DFT results

Q: What does PBEsol on rescaled r2SCAN geometries give for He trapped at a vacancy of Al in Al2Cu [I4/mcm] (He next to 9 Al and 4 Cu, including the vacancy's formation, He taken from He gas, removed Al referred to the pure element) (remark: not checked against measurements)?
A: The solution energy without ZPE correction is 2.32 eV and the energy of dissolution (r2SCAN ZPVE included) is 2.39 eV.

Task: estimate the PBEsol on r2SCAN geometries result for Cu on Ta's site in TaSi2 [P6222] (remark: not checked against measurements).
Answer: solution energy of Cu relative to bulk Cu and bulk Ta 3.11 eV

Q: What does rev-vdW-DF2 on r2SCAN+rVV10 geometries give for one H2 molecule in amorphous carbon-doped silicon oxide (SiCOH) with a methyl/Si molar ratio of one third (represented by Si30C10O55H30) (energetically preferred site in one glass model, centered 2.37 Å from the nearest atom of the unperturbed network, closest approach H–H at 2.55 Å) (remark: not checked against measurements; the glass is a bond-switching model)?
A: The gas insertion energy E_ins (w.r.t. the free gas, negative for binding) is -0.12 eV.

Q: What does optB86b-vdW on r2SCAN geometries give for Ta on Mo's site in MoSi2 [I4/mmm] (rich limits set by the pure elements or spontaneous vacancies, ignoring other compounds) (remark: not checked against measurements; may not be converged with the cell's size)?
A: The dissolution energy of Ta from bulk Ta (Mo-rich) is 0.35 eV and the dissolution energy of Ta from bulk Ta (Si-rich) is -1.03 eV.